DFT results

Sr$_2$Mn$_3$Bi$_2$O$_2$ [I4/mmm] by r2SCAN => calculated bandgap 0.00 eV
BaAgIn [P-6m2] by r2SCAN => volume 32.2 Å³ per atom
TlWF$_6$ [R-3] by r2SCAN+rVV10 => net magnetization 0.12 μB/atom
Ag$_2$ZnMnO$_4$ [P2/m] by r2SCAN => mass per unit volume 6.93 g/cc, decomposition energy ΔE$_d$ (compound minus competing phases) -27 meV per atom, E$_{coh}$ 3.99 eV/atom
ScFeSi [Pnma], no spin by r2SCAN => bulk modulus B 148 GPa
Na$_2$MgI$_4$ [I-4] by r2SCAN => net magnetization 0.00 μB/atom
La$_2$YCrO$_6$ [P2$_1$/c] by r2SCAN+U => net magnetization 0.00 μB/atom
BaPtO3 [Pnma, no. 62] by r2SCAN => calculated direct band gap 2.39 eV
Cs2NaYH6 [Fm-3m, No. 225] by PBE => formation energy -0.27 eV/atom
Sr$_2$La$_2$Fe$_4$O$_{11}$ [Amm2] by r2SCAN => ferromagnetic stabilization energy relative to the lowest competing magnetic order -364.6 meV per magnetic atom
LiDyS2 [P63mc] by r2SCAN => volume 20.6 Å³ per atom
KBaPt$_2$As$_2$ [P-6m2] by r2SCAN => net magnetization 0.00 μB/atom
PbReO3 [Imma] by PBE, unrelaxed => mean altermagnetic splitting ⟨ΔE⟩ (GGA-PBE) 0.050 eV, PBE maximum altermagnetic splitting ΔE$_{max}$ 0.25 eV, maximum local magnetic moment (PBE) 1.00 Bohr magnetons
MnCoAl$_2$ [I4/mmm] by PBE => formation energy -0.34 eV/atom
Na3BrCl2 [P-3m1] by HSE06 => calculated bandgap 5.47 eV
Cs$_2$FeSbSe$_5$ [C2/m] by r2SCAN+rVV10 => net magnetization 0.00 μB/atom
Na3PrS3 [R-3c, No. 167] by HSE06 (remark: 4f levels left out) => calculated direct band gap 2.66 eV
RaReO3 [Pm-3m, No. 221] by r2SCAN => maximum atomic magnetic moment μ$_{max}$ 1.22 Bohr magnetons, spontaneous magnetization 0.00 T, ferromagnetic stabilization energy relative to the lowest competing magnetic order -411 meV per magnetic atom
NaVMoCl6 [R3, No. 146] by r2SCAN+U => mass per unit volume 3.03 g/cc
LiCrTe$_2$ [P-3m1] by r2SCAN+rVV10 => mass per unit volume 5.65 g/cc, decomposition energy ΔE$_d$ (compound minus competing phases) -20 meV per atom, E$_{coh}$ 3.34 eV/atom
Cs$_2$PbSnBi$_2$ [P3m1] by HSE06 => volume 44.9 Å³ per atom
MgFeMo$_2$O$_8$ [C2/m] by r2SCAN+U => volume 13.6 Å³ per atom
TlMgVO4 [R3] by r2SCAN => formation energy -2.36 eV/atom
NaLu$_5$S$_8$ [P2/m] by r2SCAN => mass per unit volume 5.89 g/cc, E$_{coh}$ 5.54 eV/atom
LaAu$_2$GaGe [I4mm] by r2SCAN => formation energy -0.71 eV/atom
PbMnO$_3$ [R3] by r2SCAN+U => formation energy -1.51 eV/atom
Mn4FeSb4As [C2/c] by r2SCAN => mass per unit volume 6.86 g/cc, decomposition energy ΔE$_d$ (compound minus competing phases) 54 meV per atom, E$_{coh}$ 3.24 eV/atom, density of states at the Fermi energy 0.37 per eV per atom
ThI3F [C2/m, No. 12] by r2SCAN+rVV10 => volume 35.6 Å³ per atom
HfW$_2$B$_6$ [P6$_3$/mmc] by r2SCAN => mass per unit volume 12.04 g/cc, decomposition energy ΔE$_d$ (compound minus competing phases) 42 meV per atom, E$_{coh}$ 7.16 eV/atom, density of states at the Fermi energy 0.27 per eV per atom
CuO [I4/mmm] by r2SCAN => maximum atomic magnetic moment μ$_{max}$ 0.56 Bohr magnetons, spontaneous magnetization 0.00 T, ferromagnetic stabilization energy relative to the lowest competing magnetic order -126 meV per magnetic atom [measured: CuO (C2/c): ordered moment 0.65 μB (for Cu)]
Na$_3$AuSe$_2$ [R-3c] by HSE06 => calculated bandgap 2.88 eV
TiCoGe [Pnma] by r2SCAN => net magnetization 0.28 μB/atom